With LAK on r2SCAN geometries, we obtain for interstitial H (charge 0; as H on metal; nearest metals Ga at 1.9 Å, Zn at 2.6 Å, Ga at 2.7 Å, Ga at 2.8 Å and In at 2.9 Å) in amorphous multicomponent oxide with In, Ga and Zn cations in a mole ratio of 2:1:1 (remark: not checked against measurements; a learned potential made the glass; this form is never the stable one in HSE06) a standard deviation of the whole ESR pattern from In, Ga and H hyperfine splittings of 22.8 mT, a standard deviation of the whole ESR pattern from In, Ga and H hyperfine splittings (without the nucleus that adds most) of 11.1 mT and a participation ratio of the spin (as a share of a cell of about 170 atoms) of 0.026.
Calculations on the band of the scissor of CH2 bonded to C and Si (one mode per cell) at the reacting site after the step Si-H* + Si(nPr)(OMe)3 → Si-Si(nPr)(OMe)2* + MeOH on Si(100)-(2×1):H with one H bonded to each Si of every dimer (1.2 nm² cell) with GGA-PBEsol (remark: not checked against measurements; the product may have lower forms; rough, from few k-points) yield an infrared intensity (per cell, summed over both in-plane directions) of 3.3 km/mol.
Calculations on e + AsHI → I + AsH+ + 2e (dissociative ionization, gas phase) with B2GP-PLYP-D3(BJ)//ωB97X-D3(BJ) (remark: not checked against measurements) yield a thermochemical threshold energy at 0 K of 11.53 eV.
With PBEsol ΔSCF on r2SCAN+rVV10 geometries, we obtain for a C atom (in C8H12HfNO2; bonded to H, 2 C and Hf; one of 5 alike) of the adsorbed product of the step O-Hf(C5H5)(NMe2)2* + HCOOH → O-Hf(C5H5)(NMe2)(O2CH)* + HNMe2 (earlier: HfCp(NMe2)3 binds at O-H and loses NMe2 as HNMe2) on α-cristobalite SiO2(101) with 4.9 single silanols per nm² (coverage 0.61 per nm²) (remark: its lab check passed, but had no case like this; the product may have lower forms) a core-level C 1s binding energy (from the vacuum level of the adsorbate-free surface, calibrated to one measured line) of 290.33 eV.
Calculations on Rh65N35 as a non-crystalline solid (melt-quenched) with GGA-PBEsol (remark: some light atoms bonded to each other; partly a metal with trapped N2 molecules; not fully relaxed; a learned potential made the glass) yield a shortest distance from N to the nearest N of 1.12 Å, a shortest distance from N to the nearest Rh of 1.84 Å and a shortest distance from Rh to the nearest Rh of 2.51 Å.
With ωB97M-V//ωB97X-D3(BJ), we obtain for the gas-phase ion-pair formation e⁻ + GeMe2Cl → GeMe2⁺ + Cl⁻ + e⁻ (remark: not checked against measurements) a thermochemical threshold energy at 0 K of 7.36 eV.
Calculations on an In atom (bonded to 5 O; 3.43 Å from the defect) at an O vacancy (charge 0; the missing O was bonded to 1 In and 2 Zn; nearest metals In at 1.8 Å, Zn at 1.8 Å, Zn at 2.2 Å, Zn at 2.8 Å and In at 3.4 Å) in amorphous multicomponent oxide with In, Ga and Zn cations in a mole ratio of 1:1:2 with r²SCAN (remark: not checked against measurements; a learned potential made the glass; with the core hole its sign may differ) yield an initial-state In 1s binding-energy shift (relative to its element's mean in the defect-free film) of -0.03 eV and an initial-state In 1s binding-energy shift (relative to the same atom without the defect) of -0.11 eV.
With r2SCAN+rVV10, we obtain for a neutral P atom on Si's site in hydrogen-passivated silicon (001) surface with 2×1 periodicity (2.36 nm² cell) (remark: this method missed its lab check) a segregation energy from the ninth atomic layer to the top atomic layer (negative if favourable) of 0.16 eV, a segregation energy from the ninth atomic layer to the second atomic layer (negative if favourable) of -0.02 eV, a segregation energy from the ninth atomic layer to the third atomic layer (between the dimer rows) (negative if favourable) of 0.25 eV, a segregation energy from the ninth atomic layer to the third atomic layer (under a dimer row) (negative if favourable) of -0.15 eV, a segregation energy from the ninth atomic layer to the fourth atomic layer (between the dimer rows) (negative if favourable) of 0.16 eV and a segregation energy from the ninth atomic layer to the fourth atomic layer (under a dimer row) (negative if favourable) of -0.09 eV.
Calculations on a Zn atom (neighbours O at 1.89, 1.97 and 2.01 Å; nearest metal In at 2.77 Å; 4.78 Å from the defect) with the most spin in its sphere at an O vacancy holding one H (charge 0; as H on metal; the missing O was bonded to 1 In, 1 Ga and 2 Zn; nearest metals Ga at 1.6 Å, Zn at 1.9 Å, In at 2.6 Å, Zn at 2.6 Å and Zn at 3.6 Å) in amorphous multicomponent oxide with In, Ga and Zn cations in a mole ratio of 1:3:2 with HSE06 on r2SCAN geometries (remark: a learned potential made the glass; it may ionize in a larger cell; this form is never the stable one in HSE06) yield a net s spin on the atom (in its PAW sphere) of 0.085 electrons, a net p spin on the atom (in its PAW sphere) of 0.063 electrons and a net d spin on the atom (in its PAW sphere) of 0.003 electrons.
Calculations on the reaction Hf(NEtMe)4 → Hf(NEtMe)3* + NEtMe* (Hf(NEtMe)4 = tetrakis(ethylmethylamido)hafnium) at a full inhibitor layer of bis(dimethylamino)dimethylsilane (bound by SiMe2(NMe2)2 → SiC4H12N* + C2H6N*; 1.3 per nm²) on bare W(110) (1.48 nm² cell) with r2SCAN+rVV10 (remark: an unconfirmed saddle; the inhibitors move aside, over an unknown barrier) yield a reacting Hf-N distance at the transition state of 2.74 Å, a reacting Hf-W distance at the transition state of 4.41 Å and a reacting N-W distance at the transition state of 3.05 Å.
With PBE0-D3(BJ)//ωB97X-D3(BJ), we obtain for the gas-phase dissociative electron attachment e⁻ + IrMe(CO)2 → IrMe(CO)⁻ + CO (remark: not checked against measurements) a thermochemical threshold energy at 0 K of 0.10 eV.
With r2SCAN+rVV10, we obtain for the reaction AsH3(g) → AsH2* + H* (dissociative adsorption) at the two atoms of one dimer (bare Si and bare Si) on clean silicon-terminated germanium (001) surface, 2×1 (2.56 nm² cell) (remark: this method missed its lab check on barriers) an activation barrier (from the adsorbed state) of 0.52 eV, a transition-state energy (relative to the separated reactants) of -0.45 eV and a reverse barrier of 2.09 eV.
Calculations on dissociative electron attachment to gas-phase GaCl2(NSi2H6) producing GaCl2⁻ and NSi2H6 with CCSD(T)//ωB97X-D3(BJ) (remark: not checked against measurements) yield a thermochemical threshold energy at 0 K of 1.01 eV.
Calculations on the removal of one iodine atom from an isolated SiBrI2 molecule to leave SiBrI with CCSD(T)//ωB97X-D3(BJ) (remark: not checked against measurements) yield a bond dissociation energy at 0 K of 1.41 eV.
Calculations on H* on Si-terminated tetragonal MoSi2(112) with additional Si preadsorbed at a coverage of 9.7 nm⁻² (1.24 nm² cell) with r2SCAN+rVV10//rev-vdW-DF2 (remark: the same calculation in rev-vdW-DF2 missed its lab check on clean surfaces; the surface itself rearranges; the layer has a lower arrangement that the search missed) yield a formation energy (against H2(g)) of -0.46 eV and a change in adsorption energy from the clean surface (positive if weaker) of 0.16 eV.
Calculations on polar orthorhombic (Pca21) HfO2 with Ga on 12.5% of the cation sites and Nb on 12.5% of the cation sites (stress-free, one quasi-random Hf24Ga4Nb4O64 cell, uniform polarization reversal through the tetragonal structure) with HSE06 on r2SCAN+rVV10 geometries (remark: the tetragonal structure is distorted) yield a computed band gap (at the transition state) of 4.67 eV.